BiScO3 in No. 161, -0.5% (0001) biaxial strain / DFT-HSE06 / calculated min. direct gap 4.331 eV
ZnIn2SiO6 in P-6m2 / DFT-r2SCAN (remark: doubtful) / c 11.95 Å